| crystal | symmetry | theory | remark | result |
|---|---|---|---|---|
| UNa2Br6 | Fm-3m, cubic | r²SCAN | doubtful: the cells may be in different spin or electronic states, so their differences needn't come from the stated change | ΔHf -1.6 eV per atom |
| GeSi8C | R3m | r²SCAN | doubtful | mean density of states in a window of roughly ±0.2 eV centred on EF 0.043 states/eV per atom |